Calculated properties

Q: What does r2SCAN+rVV10 give for wurtzite-type Al0.75Sc0.25N with gadolinium substituted on 12.5% of the cation sites (stress-free, one quasi-random Al30Sc12Gd6N48 cell, lowest unconstrained path found for polarization reversal in 48 formula units) (remark: not checked against measurements)?
A: The polarization reversal barrier is 49.3 meV per formula unit.

Task: estimate the DD-RSH-CAM result for the K_i defect in α-Ga2O3 (space group R-3c).
Answer: minimum K–O interatomic distance in charge state +1 2.24 angstrom

Q: What does r2SCAN+rVV10 give for Mo(CO)6 on the 2×1 reconstructed Ge(100) surface terminated by one Cl per dimer atom (coverage 0.78 per nm², intact) (remark: not checked against measurements)?
A: The binding energy to the surface (negative if bound) is -0.49 eV.

Task: estimate the CCSD(T)//ωB97X-D3(BJ) result for the TiClBr2 + Cl⁺ + 2e⁻ channel in the electron ionization of gas-phase TiCl2Br2 (remark: not checked against measurements; some of this molecule's thresholds have a large triples correction).
Answer: thermodynamic energy threshold E_thr at 0 K 16.89 eV

Q: What does DD-RSH-CAM give for the P_O defect in sinoite (N2OSi2)?
A: The minimum P–Si interatomic distance in charge state 0 is 2.16 angstrom, the distance of the P atom from the lattice site, charge 0 is 0.95 angstrom, the minimum P–Si interatomic distance in charge state -1 is 2.10 angstrom and the distance of the P atom from the lattice site, charge -1 is 0.99 angstrom.

Task: estimate the HSE06 result for the H_i defect in molybdenite (MoS2) (space group P63/mmc) (2H polytype, at the measured lattice, charge +1, C3v symmetry, local vibrational mode: the 2nd highest of 2, a bend or wag of H across its bond to S, 2-fold degenerate).
Answer: harmonic vibrational frequency 562 1/cm

Task: estimate the r²SCAN result for wurtzite-type GaN with gadolinium substituted on 33.3% of the cation sites ((0001) film at +1% biaxial strain, one quasi-random Ga32Gd16N48 cell) (remark: the same calculation in HSE06 missed its lab check; 4f levels left out).
Answer: calculated bandgap energy (counting any defect levels) 2.05 eV

Task: estimate the transition-state theory on ωB97M-V//PBE0-D3(BJ) result for the gas-phase reaction SiH3(NsBu2) + HF → SiH3F + HNsBu2 (remark: not checked against measurements; the barrier from the reactants' complex may be much higher).
Answer: log10 of the pseudo-first-order rate coefficient (s⁻¹) at 200 °C under 100 Pa of the co-reactant 1.0, log10 of the pseudo-first-order rate coefficient (s⁻¹) at 300 °C under 100 Pa of the co-reactant 1.1 and log10 of the pseudo-first-order rate coefficient (s⁻¹) at 400 °C under 100 Pa of the co-reactant 1.2

Q: What does ωB97X-D3(BJ) give for gaseous InF3(py)⁻ (doublet, anion of: trifluoro(pyridine)indium)?
A: The centre-to-ligand In–F distance is 1.985 angstrom, the d(In–N) is 2.090 angstrom, the narrowest F–In–F angle is 107 deg, the θ_max(F–In–F) is 112 deg, the smallest F–In–N valence angle is 106 deg and the maximum bond angle θ(F-In-N) is 113 deg.

Task: estimate the HSE06 result for amorphous In-Ga oxide (In:Ga = 2:1) (remark: a learned potential made the glass; not checked against measurements).
Answer: ⟨me*⟩ 0.234 m_e

Q: What does ωB97M-V//ωB97X-D3(BJ) give for the gas-phase ligand exchange Ru(dmpd)2 + Al(CH3)3 → Ru(dmpd)(CH3) + Al(dmpd)(CH3)2 (dmpd: 2,4-dimethylpentadienyl) (remark: not checked against measurements)?
A: The ΔHTS (298 K, singlet, step 1 of 2, vs. separated reactants) is 52.9 kJ/mol.

Q: What does PBE0-D3(BJ)//ωB97X-D3(BJ) give for the gas-phase ion-pair dissociation e⁻ + TaCl(OH) → Ta(OH)⁺ + Cl⁻ + e⁻ (remark: not checked against measurements; a ground state's spin is unsure)?
A: The thermodynamic energy threshold E_thr at 0 K is 8.47 eV.